{"compound": "2H-MoS2", "space_group": "P63/mmc", "system": "P on S's site, 2H polytype, at the measured lattice, charge -1", "method": "r2SCAN", "remark": "such values missed their lab check, which had only other elements", "initial-state Mo 3d binding-energy shift from the perfect crystal (mean over 3 atoms 2.4 Å from the defect's centre) [eV]": -0.72, "initial-state S 2p binding-energy shift from the perfect crystal (one atom 3.2 Å from the defect's centre, the lower in value of 2 sorts there) [eV]": -0.49, "initial-state S 2p binding-energy shift from the perfect crystal (mean over 6 atoms 3.2 Å from the defect's centre, the higher in value of 2 sorts there) [eV]": -0.41, "initial-state S 2p binding-energy shift from the perfect crystal (mean over 3 atoms 3.5 Å from the defect's centre) [eV]": -0.17, "initial-state Mo 3d binding-energy shift from the perfect crystal (mean over 2 atoms 4.0 Å from the defect's centre) [eV]": -0.39, "initial-state S 2p binding-energy shift from the perfect crystal (mean over 4 atoms 4.5 Å from the defect's centre) [eV]": -0.45}